Formula & Space group & System & Functional & Result \\
\hline
LiBaGaP2 & C2/m & (001) surface, 8.3 Å film & GAM & EA 2.22 eV \\
monoclinic Ca$_{2}$Pt$_{2}$Sn intermetallic & C2/m, monoclinic & - & rMS-RPBEl & DOS near E$_{F}$ (about ±0.4 eV) 0.448 states/eV per atom \\